First-principles data

| formula | symmetry | case | method | shortest In–P bond length at peak stress among bonds present in the unstrained crystal [angstrom] | maximum In–P bond length at peak stress (bonds as defined in the unstrained crystal) [angstrom] | shortest Mg–P bond length at peak stress among bonds present in the unstrained crystal [angstrom] | maximum Mg–P bond length at peak stress (bonds as defined in the unstrained crystal) [angstrom] |
|---|---|---|---|---|---|---|---|
| indium(III) phosphide | F-43m, cubic | ordered alloy formed by replacing 1 out of every 8 In atoms with Mg, charge-neutral In<sub>7</sub>MgP<sub>8</sub> cell with F-43m symmetry, sheared on the (111) plane in the [11-2] direction, remaining stresses relaxed to zero | DFT (r2SCAN) | 2.49 | 2.67 | 2.52 | 2.60 |